Q: What does DFT-PBEsol give for hafnium oxysulfide (space group P213) (uniaxial strain ε = -1.5% along [001])?
A: The static relative permittivity is 16.